Relaxed structures from a DFT study of Si2Cl6 adsorbed on Si-terminated tetragonal MoSi2(112) precovered with 4.8 Br per nm²

They can include metastable forms and reference structures, such as a clean host or a free molecule. Learned potentials proposed many of the starting structures, and made any amorphous part.

A slab (Br6Mo24Si60), relaxed in rev-vdW-DF2 with the first 48 atoms held:
90
Lattice="12.8556 0 0 -3.222 9.6417 0 0 0 25" pbc="T T F"
Si 3.178 3.18 6
Si 9.606 3.18 6
Si -0.039 6.394 6
Si 6.389 6.394 6
Si 3.172 9.608 6
Si 9.6 9.608 6
Si 5.609 2.397 6.673
Si 12.036 2.397 6.673
Si 2.392 5.611 6.673
Si 8.82 5.611 6.673
Si -0.825 8.825 6.673
Si 5.603 8.825 6.673
Mo 1.581 1.583 7.321
Mo 8.009 1.583 7.321
Mo 4.793 4.797 7.321
Mo 11.22 4.797 7.321
Mo 1.576 8.011 7.321
Mo 8.004 8.011 7.321
Si 3.982 0.769 7.968
Si 10.41 0.769 7.968
Si 0.765 3.983 7.968
Si 7.193 3.983 7.968
Si 3.977 7.197 7.968
Si 10.404 7.197 7.968
Si 3.196 3.199 8.641
Si 9.624 3.199 8.641
Si -0.02 6.413 8.641
Si 6.407 6.413 8.641
Si 3.191 9.627 8.641
Si 9.619 9.627 8.641
Mo 5.597 2.385 9.289
Mo 12.024 2.385 9.289
Mo 2.38 5.599 9.289
Mo 8.808 5.599 9.289
Mo -0.836 8.813 9.289
Mo 5.591 8.813 9.289
Si 1.57 1.571 9.937
Si 7.997 1.571 9.937
Si 4.781 4.785 9.937
Si 11.209 4.785 9.937
Si 1.564 7.999 9.937
Si 7.992 7.999 9.937
Si 4 0.787 10.609
Si 10.428 0.787 10.609
Si 0.784 4.001 10.609
Si 7.212 4.001 10.609
Si 3.995 7.215 10.609
Si 10.423 7.215 10.609
Mo 3.196 3.199 11.248
Mo 9.624 3.199 11.248
Mo -0.021 6.413 11.248
Mo 6.407 6.412 11.248
Mo 3.191 9.627 11.248
Mo 9.618 9.627 11.248
Si 5.615 2.404 11.862
Si 12.043 2.404 11.862
Si 2.398 5.617 11.862
Si 8.826 5.617 11.862
Si -0.818 8.831 11.862
Si 5.609 8.831 11.862
Si 1.574 1.578 12.772
Si 8.002 1.578 12.771
Si 4.785 4.792 12.771
Si 11.213 4.792 12.771
Si 1.568 8.006 12.772
Si 7.996 8.006 12.771
Mo 4.01 0.798 13.131
Mo 10.438 0.798 13.131
Mo 0.794 4.012 13.131
Mo 7.221 4.012 13.131
Mo 4.005 7.226 13.131
Mo 10.433 7.226 13.131
Si 3.165 3.171 13.843
Si 9.592 3.171 13.842
Si -0.052 6.385 13.842
Si 6.376 6.385 13.842
Si 3.159 9.599 13.842
Si 9.587 9.599 13.842
Si -0.779 2.453 14.467
Si 5.648 2.452 14.466
Si 2.431 5.667 14.466
Si 8.86 5.666 14.466
Si -0.785 8.88 14.466
Si 5.643 8.88 14.467
Br -0.765 2.462 16.725
Br 5.664 2.463 16.725
Br 2.447 5.679 16.724
Br 8.875 5.676 16.725
Br -0.771 8.893 16.725
Br 5.658 8.89 16.725

A slab (Br6Mo24Si60), relaxed in rev-vdW-DF2 with the first 48 atoms held:
90
Lattice="12.8556 0 0 -3.222 9.6417 0 0 0 25" pbc="T T F"
Si 3.178 3.18 6
Si 9.606 3.18 6
Si -0.039 6.394 6
Si 6.389 6.394 6
Si 3.172 9.608 6
Si 9.6 9.608 6
Si 5.609 2.397 6.673
Si 12.036 2.397 6.673
Si 2.392 5.611 6.673
Si 8.82 5.611 6.673
Si -0.825 8.825 6.673
Si 5.603 8.825 6.673
Mo 1.581 1.583 7.321
Mo 8.009 1.583 7.321
Mo 4.793 4.797 7.321
Mo 11.22 4.797 7.321
Mo 1.576 8.011 7.321
Mo 8.004 8.011 7.321
Si 3.982 0.769 7.968
Si 10.41 0.769 7.968
Si 0.765 3.983 7.968
Si 7.193 3.983 7.968
Si 3.977 7.197 7.968
Si 10.404 7.197 7.968
Si 3.196 3.199 8.641
Si 9.624 3.199 8.641
Si -0.02 6.413 8.641
Si 6.407 6.413 8.641
Si 3.191 9.627 8.641
Si 9.619 9.627 8.641
Mo 5.597 2.385 9.289
Mo 12.024 2.385 9.289
Mo 2.38 5.599 9.289
Mo 8.808 5.599 9.289
Mo -0.836 8.813 9.289
Mo 5.591 8.813 9.289
Si 1.57 1.571 9.937
Si 7.997 1.571 9.937
Si 4.781 4.785 9.937
Si 11.209 4.785 9.937
Si 1.564 7.999 9.937
Si 7.992 7.999 9.937
Si 4 0.787 10.609
Si 10.428 0.787 10.609
Si 0.784 4.001 10.609
Si 7.212 4.001 10.609
Si 3.995 7.215 10.609
Si 10.423 7.215 10.609
Mo 3.197 3.199 11.248
Mo 6.41 6.408 11.247
Mo 3.192 9.62 11.248
Mo 9.626 3.206 11.262
Mo -0.041 6.418 11.266
Mo 9.626 9.604 11.259
Si 8.8 5.644 11.829
Si 5.615 2.397 11.853
Si 12.043 2.409 11.864
Si 2.404 5.614 11.858
Si -0.829 8.833 11.862
Si 5.617 8.824 11.859
Si 11.243 4.782 12.738
Si 1.597 8.005 12.739
Si 1.602 1.575 12.757
Si 7.995 1.568 12.753
Si 4.787 4.785 12.764
Si 7.993 7.993 12.787
Mo 4.03 0.799 13.12
Mo 10.446 0.784 13.129
Mo 0.805 4.011 13.133
Mo 7.208 4 13.127
Mo 4.007 7.22 13.126
Mo -2.411 7.24 13.263
Si 3.191 3.152 13.847
Si 0.027 6.352 13.847
Si 6.379 6.372 13.848
Si 9.621 9.605 13.821
Si 9.659 3.052 13.859
Si 3.187 9.588 13.851
Si 9.027 5.314 14.241
Si -0.547 2.286 14.477
Si 5.695 2.398 14.458
Si 2.545 5.581 14.47
Si -0.475 8.734 14.458
Si 5.67 8.826 14.456
Br 9.807 6.604 15.986
Br -0.62 2.32 16.741
Br 5.731 2.41 16.723
Br 2.533 5.599 16.732
Br -0.501 8.883 16.719
Br 5.734 8.862 16.72

A slab (Br6Cl6Mo24Si62), relaxed in rev-vdW-DF2 with the first 48 atoms held:
98
Lattice="12.8556 0 0 -3.222 9.6417 0 0 0 30" pbc="T T F"
Si 3.178 3.18 6
Si 9.606 3.18 6
Si -0.039 6.394 6
Si 6.389 6.394 6
Si 3.172 9.608 6
Si 9.6 9.608 6
Si 5.609 2.397 6.673
Si 12.036 2.397 6.673
Si 2.392 5.611 6.673
Si 8.82 5.611 6.673
Si -0.825 8.825 6.673
Si 5.603 8.825 6.673
Mo 1.581 1.583 7.321
Mo 8.009 1.583 7.321
Mo 4.793 4.797 7.321
Mo 11.22 4.797 7.321
Mo 1.576 8.011 7.321
Mo 8.004 8.011 7.321
Si 3.982 0.769 7.968
Si 10.41 0.769 7.968
Si 0.765 3.983 7.968
Si 7.193 3.983 7.968
Si 3.977 7.197 7.968
Si 10.404 7.197 7.968
Si 3.196 3.199 8.641
Si 9.624 3.199 8.641
Si -0.02 6.413 8.641
Si 6.407 6.413 8.641
Si 3.191 9.627 8.641
Si 9.619 9.627 8.641
Mo 5.597 2.385 9.289
Mo 12.024 2.385 9.289
Mo 2.38 5.599 9.289
Mo 8.808 5.599 9.289
Mo -0.836 8.813 9.289
Mo 5.591 8.813 9.289
Si 1.57 1.571 9.937
Si 7.997 1.571 9.937
Si 4.781 4.785 9.937
Si 11.209 4.785 9.937
Si 1.564 7.999 9.937
Si 7.992 7.999 9.937
Si 4 0.787 10.609
Si 10.428 0.787 10.609
Si 0.784 4.001 10.609
Si 7.212 4.001 10.609
Si 3.995 7.215 10.609
Si 10.423 7.215 10.609
Mo 3.196 3.199 11.248
Mo -0.021 6.413 11.249
Mo 6.406 6.412 11.246
Mo 3.191 9.627 11.249
Mo 9.618 9.626 11.246
Mo 9.624 3.199 11.251
Si 5.615 2.404 11.862
Si 12.042 2.405 11.861
Si 2.398 5.618 11.862
Si 8.827 5.616 11.861
Si -0.818 8.832 11.862
Si 5.609 8.832 11.862
Si 1.574 1.577 12.773
Si 8.004 1.58 12.774
Si 4.786 4.791 12.77
Si 11.214 4.792 12.777
Si 1.57 8.006 12.771
Si 7.996 8.004 12.769
Mo 4.011 0.798 13.132
Mo 10.44 0.797 13.132
Mo 0.796 4.012 13.13
Mo 7.222 4.013 13.131
Mo 4.006 7.226 13.132
Mo 10.433 7.227 13.13
Si 3.167 3.171 13.842
Si -0.049 6.384 13.844
Si 6.373 6.387 13.839
Si 3.162 9.6 13.844
Si 9.591 9.594 13.839
Si 9.596 3.173 13.85
Si -0.751 2.425 14.459
Si 5.647 2.455 14.467
Si 2.442 5.657 14.468
Si 8.839 5.688 14.46
Si -0.778 8.875 14.467
Si 5.648 8.877 14.467
Br -0.666 2.401 16.713
Br 5.665 2.477 16.726
Br 2.454 5.663 16.727
Br 8.803 5.756 16.715
Br -0.773 8.897 16.728
Br 5.666 8.878 16.728
Cl 9.034 2.458 18.854
Cl -0.916 5.681 18.887
Cl 0.001 2.828 20.379
Cl 8.111 5.291 20.382
Si 9.374 3.678 20.462
Si -1.264 4.438 20.475
Cl 9.034 2.629 22.189
Cl -0.936 5.461 22.219

A slab (Br6Cl6Mo24Si62), relaxed in rev-vdW-DF2 with the first 48 atoms held:
98
Lattice="12.8556 0 0 -3.222 9.6417 0 0 0 30" pbc="T T F"
Si 3.178 3.18 6
Si 9.606 3.18 6
Si -0.039 6.394 6
Si 6.389 6.394 6
Si 3.172 9.608 6
Si 9.6 9.608 6
Si 5.609 2.397 6.673
Si 12.036 2.397 6.673
Si 2.392 5.611 6.673
Si 8.82 5.611 6.673
Si -0.825 8.825 6.673
Si 5.603 8.825 6.673
Mo 1.581 1.583 7.321
Mo 8.009 1.583 7.321
Mo 4.793 4.797 7.321
Mo 11.22 4.797 7.321
Mo 1.576 8.011 7.321
Mo 8.004 8.011 7.321
Si 3.982 0.769 7.968
Si 10.41 0.769 7.968
Si 0.765 3.983 7.968
Si 7.193 3.983 7.968
Si 3.977 7.197 7.968
Si 10.404 7.197 7.968
Si 3.196 3.199 8.641
Si 9.624 3.199 8.641
Si -0.02 6.413 8.641
Si 6.407 6.413 8.641
Si 3.191 9.627 8.641
Si 9.619 9.627 8.641
Mo 5.597 2.385 9.289
Mo 12.024 2.385 9.289
Mo 2.38 5.599 9.289
Mo 8.808 5.599 9.289
Mo -0.836 8.813 9.289
Mo 5.591 8.813 9.289
Si 1.57 1.571 9.937
Si 7.997 1.571 9.937
Si 4.781 4.785 9.937
Si 11.209 4.785 9.937
Si 1.564 7.999 9.937
Si 7.992 7.999 9.937
Si 4 0.787 10.609
Si 10.428 0.787 10.609
Si 0.784 4.001 10.609
Si 7.212 4.001 10.609
Si 3.995 7.215 10.609
Si 10.423 7.215 10.609
Mo 6.409 6.414 11.245
Mo 9.62 9.621 11.249
Mo 3.203 3.174 11.251
Mo 9.627 3.194 11.251
Mo -0.019 6.419 11.266
Mo 3.171 9.632 11.264
Si -0.845 8.856 11.832
Si 5.604 2.404 11.861
Si 12.051 2.399 11.861
Si 2.398 5.622 11.865
Si 8.828 5.609 11.856
Si 5.615 8.829 11.857
Si 8.03 1.578 12.741
Si 1.602 7.995 12.736
Si 1.569 1.561 12.778
Si 4.813 4.786 12.75
Si 11.211 4.783 12.757
Si 7.997 7.999 12.761
Mo 10.44 0.793 13.127
Mo 0.81 3.994 13.134
Mo 7.238 4.013 13.118
Mo 4.021 7.226 13.13
Mo 10.418 7.212 13.135
Mo 4.024 0.814 13.257
Si 3.203 3.162 13.805
Si 6.396 6.367 13.84
Si 3.236 9.563 13.847
Si 9.617 3.167 13.854
Si 0.029 6.258 13.868
Si 9.587 9.583 13.852
Si -0.602 8.512 14.238
Si 5.963 2.3 14.46
Si -0.749 2.394 14.457
Si 2.742 5.461 14.48
Si 8.86 5.641 14.465
Si 5.753 8.799 14.471
Br 3.357 0.216 15.954
Br -0.71 2.431 16.726
Br 5.949 2.408 16.725
Br 2.921 5.38 16.738
Br 8.717 5.635 16.728
Br 5.746 8.815 16.735
Cl -0.595 6.241 17.231
Cl -2.679 9.215 18.702
Cl 1.472 8.251 18.975
Si -0.037 6.871 19.105
Si -1.937 7.858 20.047
Cl 0.597 5.263 20.197
Cl 9.516 6.413 20.416
Cl -1.452 8.809 21.794

A slab (Br6Cl6Mo24Si62), relaxed in rev-vdW-DF2 with the first 48 atoms held:
98
Lattice="12.8556 0 0 -3.222 9.6417 0 0 0 30" pbc="T T F"
Si 3.178 3.18 6
Si 9.606 3.18 6
Si -0.039 6.394 6
Si 6.389 6.394 6
Si 3.172 9.608 6
Si 9.6 9.608 6
Si 5.609 2.397 6.673
Si 12.036 2.397 6.673
Si 2.392 5.611 6.673
Si 8.82 5.611 6.673
Si -0.825 8.825 6.673
Si 5.603 8.825 6.673
Mo 1.581 1.583 7.321
Mo 8.009 1.583 7.321
Mo 4.793 4.797 7.321
Mo 11.22 4.797 7.321
Mo 1.576 8.011 7.321
Mo 8.004 8.011 7.321
Si 3.982 0.769 7.968
Si 10.41 0.769 7.968
Si 0.765 3.983 7.968
Si 7.193 3.983 7.968
Si 3.977 7.197 7.968
Si 10.404 7.197 7.968
Si 3.196 3.199 8.641
Si 9.624 3.199 8.641
Si -0.02 6.413 8.641
Si 6.407 6.413 8.641
Si 3.191 9.627 8.641
Si 9.619 9.627 8.641
Mo 5.597 2.385 9.289
Mo 12.024 2.385 9.289
Mo 2.38 5.599 9.289
Mo 8.808 5.599 9.289
Mo -0.836 8.813 9.289
Mo 5.591 8.813 9.289
Si 1.57 1.571 9.937
Si 7.997 1.571 9.937
Si 4.781 4.785 9.937
Si 11.209 4.785 9.937
Si 1.564 7.999 9.937
Si 7.992 7.999 9.937
Si 4 0.787 10.609
Si 10.428 0.787 10.609
Si 0.784 4.001 10.609
Si 7.212 4.001 10.609
Si 3.995 7.215 10.609
Si 10.423 7.215 10.609
Mo 6.408 6.414 11.245
Mo 9.62 9.621 11.249
Mo 3.203 3.175 11.251
Mo 9.627 3.194 11.251
Mo -0.019 6.419 11.265
Mo 3.171 9.632 11.264
Si -0.845 8.856 11.832
Si 5.603 2.404 11.861
Si 12.051 2.399 11.861
Si 2.398 5.623 11.865
Si 8.828 5.609 11.856
Si 5.615 8.829 11.857
Si 8.03 1.578 12.741
Si 1.602 7.996 12.736
Si 1.569 1.562 12.78
Si 4.812 4.786 12.75
Si 11.211 4.783 12.758
Si 7.997 8 12.761
Mo 10.44 0.793 13.127
Mo 0.809 3.995 13.134
Mo 7.237 4.014 13.118
Mo 4.02 7.226 13.13
Mo 10.417 7.212 13.135
Mo 4.024 0.814 13.258
Si 3.203 3.163 13.807
Si 6.395 6.367 13.839
Si 3.236 9.563 13.847
Si 9.616 3.167 13.854
Si 0.029 6.26 13.867
Si 9.587 9.585 13.853
Si -0.605 8.515 14.239
Si 5.961 2.302 14.46
Si -0.753 2.399 14.456
Si 2.736 5.464 14.481
Si 8.857 5.643 14.466
Si 5.753 8.799 14.471
Br 3.363 0.212 15.957
Br -0.716 2.443 16.725
Br 5.947 2.411 16.725
Br 2.903 5.394 16.739
Br 8.699 5.628 16.727
Br 5.749 8.816 16.735
Cl -0.624 6.249 17.221
Cl -2.774 9.187 18.643
Cl 1.396 8.241 19.033
Si -0.121 6.866 19.114
Si -2.042 7.852 20.015
Cl 0.477 5.246 20.211
Cl 9.414 6.404 20.385
Cl -1.588 8.828 21.756

A slab (Br6Cl6Mo24Si62), relaxed in rev-vdW-DF2 with the first 48 atoms held:
98
Lattice="12.8556 0 0 -3.222 9.6417 0 0 0 30" pbc="T T F"
Si 3.178 3.18 6
Si 9.606 3.18 6
Si -0.039 6.394 6
Si 6.389 6.394 6
Si 3.172 9.608 6
Si 9.6 9.608 6
Si 5.609 2.397 6.673
Si 12.036 2.397 6.673
Si 2.392 5.611 6.673
Si 8.82 5.611 6.673
Si -0.825 8.825 6.673
Si 5.603 8.825 6.673
Mo 1.581 1.583 7.321
Mo 8.009 1.583 7.321
Mo 4.793 4.797 7.321
Mo 11.22 4.797 7.321
Mo 1.576 8.011 7.321
Mo 8.004 8.011 7.321
Si 3.982 0.769 7.968
Si 10.41 0.769 7.968
Si 0.765 3.983 7.968
Si 7.193 3.983 7.968
Si 3.977 7.197 7.968
Si 10.404 7.197 7.968
Si 3.196 3.199 8.641
Si 9.624 3.199 8.641
Si -0.02 6.413 8.641
Si 6.407 6.413 8.641
Si 3.191 9.627 8.641
Si 9.619 9.627 8.641
Mo 5.597 2.385 9.289
Mo 12.024 2.385 9.289
Mo 2.38 5.599 9.289
Mo 8.808 5.599 9.289
Mo -0.836 8.813 9.289
Mo 5.591 8.813 9.289
Si 1.57 1.571 9.937
Si 7.997 1.571 9.937
Si 4.781 4.785 9.937
Si 11.209 4.785 9.937
Si 1.564 7.999 9.937
Si 7.992 7.999 9.937
Si 4 0.787 10.609
Si 10.428 0.787 10.609
Si 0.784 4.001 10.609
Si 7.212 4.001 10.609
Si 3.995 7.215 10.609
Si 10.423 7.215 10.609
Mo 6.408 6.414 11.245
Mo 9.62 9.621 11.249
Mo 3.203 3.175 11.251
Mo 9.627 3.194 11.251
Mo -0.019 6.419 11.265
Mo 3.171 9.632 11.264
Si -0.845 8.856 11.832
Si 5.603 2.404 11.861
Si 12.051 2.399 11.861
Si 2.398 5.623 11.865
Si 8.828 5.609 11.856
Si 5.615 8.829 11.857
Si 8.03 1.578 12.741
Si 1.602 7.996 12.736
Si 1.569 1.562 12.78
Si 4.812 4.786 12.751
Si 11.211 4.783 12.757
Si 7.997 8 12.761
Mo 10.44 0.793 13.127
Mo 0.809 3.995 13.134
Mo 7.237 4.014 13.118
Mo 4.02 7.226 13.13
Mo 10.417 7.212 13.135
Mo 4.023 0.814 13.258
Si 3.203 3.163 13.807
Si 6.395 6.368 13.839
Si 3.236 9.563 13.847
Si 9.616 3.167 13.854
Si 0.029 6.26 13.866
Si 9.587 9.585 13.853
Si -0.606 8.515 14.239
Si 5.96 2.302 14.46
Si -0.753 2.398 14.456
Si 2.734 5.465 14.48
Si 8.857 5.643 14.466
Si 5.753 8.8 14.471
Br 3.363 0.211 15.958
Br -0.715 2.44 16.725
Br 5.945 2.412 16.725
Br 2.899 5.396 16.739
Br 8.696 5.629 16.726
Br 5.749 8.816 16.735
Cl -0.63 6.25 17.218
Cl -2.78 9.18 18.659
Cl 1.385 8.235 19.042
Si -0.129 6.856 19.116
Si -2.052 7.834 20.022
Cl 0.472 5.231 20.203
Cl 9.403 6.385 20.381
Cl -1.598 8.798 21.77

A slab (Br6Cl6Mo24Si62), relaxed in rev-vdW-DF2 with the first 48 atoms held:
98
Lattice="12.8556 0 0 -3.222 9.6417 0 0 0 30" pbc="T T F"
Si 3.178 3.18 6
Si 9.606 3.18 6
Si -0.039 6.394 6
Si 6.389 6.394 6
Si 3.172 9.608 6
Si 9.6 9.608 6
Si 5.609 2.397 6.673
Si 12.036 2.397 6.673
Si 2.392 5.611 6.673
Si 8.82 5.611 6.673
Si -0.825 8.825 6.673
Si 5.603 8.825 6.673
Mo 1.581 1.583 7.321
Mo 8.009 1.583 7.321
Mo 4.793 4.797 7.321
Mo 11.22 4.797 7.321
Mo 1.576 8.011 7.321
Mo 8.004 8.011 7.321
Si 3.982 0.769 7.968
Si 10.41 0.769 7.968
Si 0.765 3.983 7.968
Si 7.193 3.983 7.968
Si 3.977 7.197 7.968
Si 10.404 7.197 7.968
Si 3.196 3.199 8.641
Si 9.624 3.199 8.641
Si -0.02 6.413 8.641
Si 6.407 6.413 8.641
Si 3.191 9.627 8.641
Si 9.619 9.627 8.641
Mo 5.597 2.385 9.289
Mo 12.024 2.385 9.289
Mo 2.38 5.599 9.289
Mo 8.808 5.599 9.289
Mo -0.836 8.813 9.289
Mo 5.591 8.813 9.289
Si 1.57 1.571 9.937
Si 7.997 1.571 9.937
Si 4.781 4.785 9.937
Si 11.209 4.785 9.937
Si 1.564 7.999 9.937
Si 7.992 7.999 9.937
Si 4 0.787 10.609
Si 10.428 0.787 10.609
Si 0.784 4.001 10.609
Si 7.212 4.001 10.609
Si 3.995 7.215 10.609
Si 10.423 7.215 10.609
Mo 9.624 3.199 11.248
Mo -0.021 6.412 11.246
Mo 6.407 6.413 11.249
Mo 3.191 9.626 11.246
Mo 9.619 9.627 11.249
Mo 3.196 3.199 11.251
Si 5.614 2.405 11.861
Si 12.043 2.403 11.862
Si 2.399 5.616 11.861
Si 8.826 5.618 11.862
Si -0.819 8.832 11.862
Si 5.61 8.832 11.862
Si 1.577 1.579 12.775
Si 8.002 1.577 12.772
Si 4.786 4.792 12.777
Si 11.213 4.791 12.77
Si 1.568 8.004 12.77
Si 7.998 8.006 12.771
Mo 4.013 0.797 13.131
Mo 10.439 0.798 13.132
Mo 0.794 4.013 13.132
Mo 7.224 4.012 13.13
Mo 4.006 7.227 13.129
Mo 10.434 7.226 13.132
Si 9.594 3.171 13.842
Si -0.055 6.386 13.839
Si 6.378 6.385 13.843
Si 3.163 9.594 13.839
Si 9.59 9.6 13.844
Si 3.169 3.172 13.851
Si 5.676 2.425 14.46
Si -0.782 2.456 14.466
Si 2.412 5.689 14.459
Si 8.866 5.66 14.466
Si -0.778 8.875 14.467
Si 5.648 8.876 14.469
Br 5.747 2.384 16.714
Br -0.782 2.471 16.727
Br 8.882 5.672 16.727
Br 2.393 5.779 16.713
Br -0.754 8.886 16.727
Br 5.647 8.883 16.729
Cl 2.419 2.609 18.813
Cl 5.664 5.487 18.919
Cl 5.221 1.628 20.357
Si 3.624 2.912 20.439
Cl 2.808 6.406 20.399
Si 4.405 5.122 20.491
Cl 2.554 2.558 22.149
Cl 5.415 5.414 22.249
